Calculated properties

Nb3O6Y [Cm]
functional: r2SCAN
formation energy per atom: -2.78 eV atom⁻¹